Computed values

a free-standing (111) film of 5 cation layers cut from non-polar orthorhombic (Pbcn) Hf0.5Zr0.5O2, indexed on a 4.9 × 5.7 × 5.2 Å cell, Hf and Zr in alternate planes, with 1 HF taken up on each face per 48 Å² cell; r²SCAN+rVV10 (remark: not checked against measurements; it may have no barrier to the lower form; only metastable); surface energy σ (mean of both faces, relative to the crystal and free HF at 0 K) 0.75 J m-2; ΔE vs. bulk m-phase (P21/c) and free HF at 0 K 357.1 meV per cation; relative energy (vs. this slab's lowest-energy structure found) 66 meV per cation
bare β-Si3N4(10-10), recoil ejection of Si from the surface, kick along the outward normal to the Si atom, which has 4 Si-N bonds to the surface and lies 0.55 Å below the highest atom, 1.32 nm² cell at 0 K; r²SCAN molecular dynamics (remark: not checked against measurements; from the kinematics of one elastic head-on hit from behind, so not a sputtering threshold); He ion energy at which the maximum energy transfer equals the threshold recoil energy 33.9 eV; Ne ion energy at which the maximum energy transfer equals the threshold recoil energy 15.2 eV; Ar ion energy at which the maximum energy transfer equals the threshold recoil energy 15.3 eV; Kr ion energy at which the maximum energy transfer equals the threshold recoil energy 19.7 eV; Xe ion energy at which the maximum energy transfer equals the threshold recoil energy 25.5 eV; threshold electron energy for knock-on ejection 163 keV
Si_3≡C• defect near the interface of SiO2 on the polar faces of 4H-SiC, 0.8 Å into the 4H-SiC from interface 2, the C face, (000-1), of 4H-SiC against SiO2, total charge 0, reaction: C-H + HF → C-F + H2; HSE06 + transition-state theory with a kT/h prefactor (remark: one path at one site in one model; not checked against measurements); base-10 logarithm of the zero-point-corrected forward rate in s⁻¹ at 125 °C -50.9; base-10 logarithm of the zero-point-corrected forward rate in s⁻¹ at 400 °C -24.6; base-10 logarithm of the reverse rate constant (s⁻¹) including zero-point energy at 125 °C -25.5; base-10 logarithm of the reverse rate constant (s⁻¹) including zero-point energy at 400 °C -9.6
SiH3N(CH3)2* → SiH2N(CH3)2* + H* on Co/Si-terminated CoSi(100) with 2.6 acac per nm², 1.56 nm² cell, acac: acetylacetonate; RPBE//rev-vdW-DF2 (remark: it may split as it lands; the reactant is unbound in this method, so this means little); ETS − EIS, with the adsorbed reactant as initial state 0.92 eV
Pt2Si (No. 139), Si vacancy complexed with a N interstitial, in a hole beside the vacant site; DFT (r2SCAN); Ω_rel (supercell size: 216 sites) 3.0 Å³; minimum interatomic distance between the defect atom and Si 1.71 Å; distance from the N defect atom to the center of the vacant site 2.43 Å; Bader charge of the N defect atom -1.33 e
wurtzite AlN (No. 186), Ag at the Al position, charge 0, spin 1, about C1 symmetry, nucleus: Al with 4 N at 1.87 to 1.89 Å, 1.87 Å from the atom with the most spin, the lower in axial coupling's size of 2 such; r²SCAN on HSE06 geometries; ²⁷Al CQ -2.66 MHz; net unpaired spin inside the atomic Voronoi polyhedron -0.001 electrons
the reaction N2* → 2 N* on Ir(211) precovered with 9.1 NH per nm², 1.09 nm² cell; RPBE//rev-vdW-DF2 (remark: not checked against measurements; the layer rearranges into a higher form than its reference, and a lower one may exist); energy change of the surface reaction, each species adsorbed on its own 1.88 eV
a-InGaZnO (In:Ga:Zn = 2:3:1), O atom (bonded to 2 In and 1 Ga; 3.96 Å from the defect) at interstitial H (charge -1; as a hydroxyl; nearest metals Ga at 2.4 Å, Ga at 2.5 Å, In at 2.6 Å, Ga at 2.8 Å and In at 3.2 Å); DFT (r2SCAN) (remark: such values missed their lab check; a learned potential made the glass; the structure isn't a minimum in HSE06; metals trap two of the electrons, and in HSE06 such forms are almost never as stable as charge +1); oxygen-17 quadrupolar coupling C_Q 5.60 MHz; quadrupolar asymmetry 0.48
bulk SiGe (F-43m) in which Zn substitutes for 6.25% of the Ge (N_Zn = 1.5×10²¹ cm⁻³), ordered alloy, periodic array of neutral dopants, at the undoped r2SCAN lattice; DFT (r2SCAN) (remark: not checked against measurements); mean stress-free linear lattice strain -0.032 %; linear lattice strain per unit dopant concentration -0.22 Å³; calculated ΔEg from dopant-induced strain only -0.001 eV
(0001) surface of α-quartz (SiO2) with 9.7 geminal silanol groups per nm², O atom (in a molecule with no bond to the surface; bonded to C; accepting 2 H bonds from O) of intact adsorbed acetic acid, coverage 0.70 per nm²; r²SCAN ΔSCF on r²SCAN+rVV10 geometries (remark: its lab check passed, but had no case like this); O 1s binding energy (referenced to the vacuum level of the adsorbate-free surface, calibrated to one measured line) 538.61 eV; ΔEB(O 1s) relative to the substrate line 0.61 eV; O 1s BE shift from the substrate line (initial-state part only) 0.46 eV; core-hole screening contribution to the O 1s BE shift relative to the substrate signal 0.15 eV
rocksalt MgO, Sc at the Mg position complexed with Al at the Mg position, charge +1, spin 1/2, about C2v symmetry, nucleus: Sc with 6 O at 2.13 to 2.20 Å, part of the defect and with the most spin; hybrid DFT (HSE06) (remark: transition-metal guests' couplings missed their lab check; the orbital term is left out, and may be large); ⁴⁵Sc hyperfine tensor eigenvalue closest to zero -19.5 MHz; ⁴⁵Sc A-tensor principal component of intermediate magnitude -26.4 MHz; ⁴⁵Sc A-tensor principal component of largest magnitude -130 MHz; core contribution to the ⁴⁵Sc Fermi contact term -134 MHz
splitting of Ru(C6H6)* into Ru* and C6H6* on Al-terminated RuAl(100) precovered by 9.3 Al per square nanometre, 1.07 nm² cell; RPBE//rev-vdW-DF2 (remark: this method puts whole depositions too far uphill); energy change of the surface reaction, each species adsorbed on its own 0.65 eV
monoclinic HfO2 (P21/c), Si on Hf's site next to W on Hf's site, net spin 1 μB at charge +1 and 2 μB at charge 0, in a metastable form at charge +1; HISS (remark: the host also self-traps holes; such barriers missed their lab check, and real ones can be far lower); activation barrier for capture of a hole at charge 0, Marcus model 1.94 eV
gaseous ZnCl(NMe2), name: chloro(dimethylamido)zinc; G0W0@ωB97X-D3(BJ)//ωB97X-D3(BJ) (remark: not checked against measurements); BE of occupied level 2 (levels counted from the highest, degeneracies grouped) 11.6 eV; BE of occupied level 3 (levels counted from the highest, degeneracies grouped) 11.7 eV; BE of occupied level 4 (levels counted from the highest, degeneracies grouped) 13.0 eV; BE of occupied level 5 (levels counted from the highest, degeneracies grouped) 13.3 eV; BE of occupied level 6 (levels counted from the highest, degeneracies grouped) 13.9 eV; BE of occupied level 7 (levels counted from the highest, degeneracies grouped) 15.1 eV
amorphous In-Zn oxide (In:Zn = 5:1), O atom (of a hydroxyl; neighbours In at 2.14 Å (which has 5 O), In at 2.15 Å (6 O); H at 1.000 Å; 1.0 Å from the defect) at interstitial H (charge -1; as a hydroxyl; nearest metals In at 2.6 Å, In at 2.7 Å, In at 2.7 Å, In at 3.0 Å and In at 3.1 Å); HSE06 ΔSCF on r²SCAN geometries (remark: a learned potential made the glass; it may ionize in a larger cell; metals trap two of the electrons, and in HSE06 such forms are almost never as stable as charge +1; includes a lasting rearrangement of the glass; without the cell's charged background, about 0.2 eV higher per unit of positive charge); O 1s core-level binding energy shift relative to the O average in the defect-free film 0.21 eV
hydroxylated anatase TiO2(001), with 4.7 terminal OH per nm², C atom (in C2H6Al; bonded to 3 H and Al; C-Al 1.95 Å) of the adsorbed product of the step O-H* + AlMe3 → O-AlMe2* + CH4, coverage 0.78 per nm²; PBEsol ΔSCF on r²SCAN+rVV10 geometries (remark: its lab check passed, but had no case like this; the real surface's full reconstruction is left out; the product may have lower forms); C 1s binding energy (referenced to the vacuum level of the adsorbate-free surface, calibrated to one measured line) 288.10 eV